First-principles data

At the r2SCAN level, A15 Ta₃Ge (No. 223) shows a number of electrons in occupied 5d states per Ta atom of 4.1, a normalized first moment of the occupied Ta 5d projected density of states about EF of -2.07 eV, a number of electrons in occupied 4s states per Ge atom of 1.3, a normalized first moment of the occupied Ge 4s projected density of states about EF of -9.61 eV, a number of electrons in occupied 4p states per Ge atom of 3.0 and a normalized first moment of the occupied Ge 4p projected density of states about EF of -3.76 eV.
At the r2SCAN level, La₂TiPt₄Ga₃ (No. 115) shows a number of electrons in occupied 5d states per Pt atom of 8.9, a normalized first moment of the occupied Pt 5d projected density of states about EF of -3.73 eV, a number of electrons in occupied 4s states per Ga atom of 1.2, a normalized first moment of the occupied Ga 4s projected density of states about EF of -6.94 eV, a number of electrons in occupied 4p states per Ga atom of 2.2 and a normalized first moment of the occupied Ga 4p projected density of states about EF of -3.18 eV.
At the r2SCAN level, La₃Ge₅ (No. 190) shows a number of electrons in occupied 4p states per Ge atom of 2.7 and a normalized first moment of the occupied Ge 4p projected density of states about EF of -2.72 eV.
According to r²SCAN+U+rVV10, InCrBr₃ (No. 14) has a number of electrons in occupied 5s states per In atom of 1.9, an occupied In 5s band center relative to the valence band maximum of -2.70 eV, a number of electrons in occupied 5p states per In atom of 0.9, a number of electrons in occupied 3d states per Cr atom of 4.6, an occupied Cr 3d band center relative to the valence band maximum of -1.81 eV and a number of electrons in occupied 4p states per Br atom of 5.4.
According to r2SCAN, BaNi2In2 (P4/nmm) has a number of electrons in occupied 5p states per Ba atom of 5.9, a normalized first moment of the occupied Ba 5p projected density of states about EF of -13.34 eV, a number of electrons in occupied 3d states per Ni atom of 9.0, a normalized first moment of the occupied Ni 3d projected density of states about EF of -1.34 eV, a number of electrons in occupied 5s states per In atom of 1.4 and a normalized first moment of the occupied In 5s projected density of states about EF of -5.52 eV.
According to r²SCAN+rVV10, SrCaAsBr (No. 160) has a number of electrons in occupied 4s states per As atom of 1.8, an occupied As 4s band center relative to the valence band maximum of -8.89 eV, a number of electrons in occupied 4p states per As atom of 5.0, an occupied As 4p band center relative to the valence band maximum of -0.76 eV, a number of electrons in occupied 4p states per Br atom of 5.7 and an occupied Br 4p band center relative to the valence band maximum of -4.55 eV.
According to r²SCAN+rVV10, BaSrSn₂Bi (No. 44) has a number of electrons in occupied 5p states per Ba atom of 6.0, a normalized first moment of the occupied Ba 5p projected density of states about EF of -13.92 eV, a number of electrons in occupied 5s states per Sn atom of 1.6, a normalized first moment of the occupied Sn 5s projected density of states about EF of -7.35 eV, a number of electrons in occupied 5p states per Sn atom of 3.2 and a normalized first moment of the occupied Sn 5p projected density of states about EF of -2.31 eV.
According to r²SCAN+rVV10, Ba₂SrAlO (No. 123) has a number of electrons in occupied 5p states per Ba atom of 5.9, a normalized first moment of the occupied Ba 5p projected density of states about EF of -13.89 eV, a number of electrons in occupied 3p states per Al atom of 3.3, a normalized first moment of the occupied Al 3p projected density of states about EF of -0.71 eV, a number of electrons in occupied 2p states per O atom of 5.4 and a normalized first moment of the occupied O 2p projected density of states about EF of -3.79 eV.
At the r²SCAN+rVV10 level, Ag(NH₃)CN (No. 57) shows a number of electrons in occupied 1s states per H atom of 0.4 and an occupied H 1s band center relative to the valence band maximum of -7.42 eV.
According to r2SCAN, Ac₂Ir₅B₄ (No. 69) has a number of electrons in occupied 6d states per Ac atom of 2.2, a normalized first moment of the occupied Ac 6d projected density of states about EF of -4.26 eV, a number of electrons in occupied 5f states per Ac atom of 0.6, a normalized first moment of the occupied Ac 5f projected density of states about EF of -3.94 eV, a number of electrons in occupied 5d states per Ir atom of 7.7 and a normalized first moment of the occupied Ir 5d projected density of states about EF of -4.08 eV.
According to r2SCAN, ZrTa₃Fe₈ (No. 160) has a number of electrons in occupied 4d states per Zr atom of 3.2, a normalized first moment of the occupied Zr 4d projected density of states about EF of -2.61 eV, a number of electrons in occupied 5d states per Ta atom of 4.1, a normalized first moment of the occupied Ta 5d projected density of states about EF of -2.56 eV, a number of electrons in occupied 3d states per Fe atom of 6.7 and a normalized first moment of the occupied Fe 3d projected density of states about EF of -2.72 eV.
According to r2SCAN, Nb6Cu7 (R-3m) has a number of electrons in occupied 4d states per Nb atom of 4.4, a normalized first moment of the occupied Nb 4d projected density of states about EF of -2.00 eV, a number of electrons in occupied 3d states per Cu atom of 9.6 and a normalized first moment of the occupied Cu 3d projected density of states about EF of -3.31 eV.
According to r2SCAN, TlVO3 (Pbcm) has a number of electrons in occupied 2p states per O atom of 4.7 and an occupied O 2p band center relative to the valence band maximum of -2.19 eV.
According to r2SCAN, ZrNi₂Ge₂ (No. 129) has a number of electrons in occupied 4p states per Ge atom of 3.1 and a normalized first moment of the occupied Ge 4p projected density of states about EF of -4.13 eV.
According to r2SCAN, RaBi₆O₄(PO₄)₄ (No. 2) has a number of electrons in occupied 6s states per Bi atom of 1.8, an occupied Bi 6s band center relative to the valence band maximum of -7.83 eV, a number of electrons in occupied 6p states per Bi atom of 1.3, an occupied Bi 6p band center relative to the valence band maximum of -3.56 eV, a number of electrons in occupied 3p states per P atom of 1.0 and an occupied P 3p band center relative to the valence band maximum of -4.84 eV.
According to r2SCAN, NbZnGaAl (No. 119) has a number of electrons in occupied 4p states per Ga atom of 2.2, a normalized first moment of the occupied Ga 4p projected density of states about EF of -3.47 eV, a number of electrons in occupied 3p states per Al atom of 2.5 and a normalized first moment of the occupied Al 3p projected density of states about EF of -3.14 eV.
According to r2SCAN, La₃Y₃Au₄ (No. 38) has a number of electrons in occupied 5d states per Au atom of 9.5 and a normalized first moment of the occupied Au 5d projected density of states about EF of -5.03 eV.
According to r²SCAN+rVV10, T-type Yb₂S₃ has a number of electrons in occupied 5d states per Yb atom of 1.9, a number of electrons in occupied 4f states per Yb atom of 13.3, a normalized first moment of the occupied Yb 4f projected density of states about EF of -1.59 eV, a number of electrons in occupied 3p states per S atom of 4.6 and a normalized first moment of the occupied S 3p projected density of states about EF of -1.87 eV.
According to r2SCAN, La₄Pd₂Ag₅ (No. 10) has a number of electrons in occupied 4d states per Ag atom of 9.8 and a normalized first moment of the occupied Ag 4d projected density of states about EF of -5.08 eV.
At the r2SCAN level, Hf₆CoSb₂ (No. 189) shows a number of electrons in occupied 5d states per Hf atom of 3.1, a normalized first moment of the occupied Hf 5d projected density of states about EF of -1.96 eV, a number of electrons in occupied 3d states per Co atom of 7.8, a normalized first moment of the occupied Co 3d projected density of states about EF of -2.01 eV, a number of electrons in occupied 5s states per Sb atom of 1.4 and a normalized first moment of the occupied Sb 5s projected density of states about EF of -10.58 eV.
According to r²SCAN+U, FeP₃O₉ (No. 2) has a number of electrons in occupied 3d states per Fe atom of 5.6, an occupied Fe 3d band center relative to the valence band maximum of -6.21 eV, a number of electrons in occupied 3p states per P atom of 1.1, an occupied P 3p band center relative to the valence band maximum of -6.11 eV, a number of electrons in occupied 2p states per O atom of 5.0 and an occupied O 2p band center relative to the valence band maximum of -3.43 eV.
According to r2SCAN, Sc₅HfPd₄ (No. 123) has a number of electrons in occupied 3d states per Sc atom of 1.8, a normalized first moment of the occupied Sc 3d projected density of states about EF of -2.12 eV, a number of electrons in occupied 5d states per Hf atom of 3.2, a normalized first moment of the occupied Hf 5d projected density of states about EF of -1.06 eV, a number of electrons in occupied 4d states per Pd atom of 9.3 and a normalized first moment of the occupied Pd 4d projected density of states about EF of -3.71 eV.
At the r²SCAN+rVV10 level, Sr₆Bi₂AsS (No. 14) shows a number of electrons in occupied 6s states per Bi atom of 1.8, a normalized first moment of the occupied Bi 6s projected density of states about EF of -10.80 eV, a number of electrons in occupied 6p states per Bi atom of 4.9, a normalized first moment of the occupied Bi 6p projected density of states about EF of -2.22 eV, a number of electrons in occupied 4s states per As atom of 1.8 and a normalized first moment of the occupied As 4s projected density of states about EF of -10.36 eV.
At the r²SCAN+rVV10 level, Na₂PaI₈ (No. 12) shows a number of electrons in occupied 6d states per Pa atom of 2.8, a number of electrons in occupied 5f states per Pa atom of 1.7, a normalized first moment of the occupied Pa 5f projected density of states about EF of -2.12 eV, a number of electrons in occupied 5p states per I atom of 5.2 and a normalized first moment of the occupied I 5p projected density of states about EF of -2.50 eV.
According to r2SCAN, Sr₂Ga₂Sn₃ (No. 12) has a number of electrons in occupied 4s states per Ga atom of 1.2, a normalized first moment of the occupied Ga 4s projected density of states about EF of -6.72 eV, a number of electrons in occupied 4p states per Ga atom of 2.3, a normalized first moment of the occupied Ga 4p projected density of states about EF of -3.51 eV, a number of electrons in occupied 5s states per Sn atom of 1.5 and a normalized first moment of the occupied Sn 5s projected density of states about EF of -7.10 eV.
According to r²SCAN+U+rVV10, Rb₃CaMn₂Br₉ (No. 164) has a number of electrons in occupied 4p states per Rb atom of 6.0, an occupied Rb 4p band center relative to the valence band maximum of -9.48 eV, a number of electrons in occupied 3d states per Mn atom of 5.2, an occupied Mn 3d band center relative to the valence band maximum of -2.89 eV, a number of electrons in occupied 4p states per Br atom of 5.7 and an occupied Br 4p band center relative to the valence band maximum of -1.40 eV.
According to r2SCAN, La₄GeBi (No. 15) has a number of electrons in occupied 5d states per La atom of 2.2, a normalized first moment of the occupied La 5d projected density of states about EF of -1.46 eV, a number of electrons in occupied 4f states per La atom of 0.1, a normalized first moment of the occupied La 4f projected density of states about EF of -1.19 eV, a number of electrons in occupied 4s states per Ge atom of 1.4 and a normalized first moment of the occupied Ge 4s projected density of states about EF of -8.06 eV.
According to r2SCAN, Ti10Si3Sb3 (P-62m) has a number of electrons in occupied 5p states per Sb atom of 3.7 and a normalized first moment of the occupied Sb 5p projected density of states about EF of -4.15 eV.
At the r2SCAN level, LiYbBO₃ (No. 14) shows a number of electrons in occupied 2p states per O atom of 5.0 and an occupied O 2p band center relative to the valence band maximum of -7.53 eV.
According to r²SCAN+rVV10, C20H12N2O2 (P-1) has a number of electrons in occupied 2p states per N atom of 3.5 and an occupied N 2p band center relative to the valence band maximum of -6.56 eV.
According to r2SCAN, V₁₂CrGe₃ (No. 47) has a number of electrons in occupied 4p states per Ge atom of 3.3 and a normalized first moment of the occupied Ge 4p projected density of states about EF of -3.70 eV.
At the r2SCAN level, La5Ag4Ga (P4/mmm) shows a number of electrons in occupied 5d states per La atom of 2.2, a normalized first moment of the occupied La 5d projected density of states about EF of -1.77 eV, a number of electrons in occupied 4f states per La atom of 0.1, a normalized first moment of the occupied La 4f projected density of states about EF of -1.39 eV, a number of electrons in occupied 4d states per Ag atom of 9.7 and a normalized first moment of the occupied Ag 4d projected density of states about EF of -5.07 eV.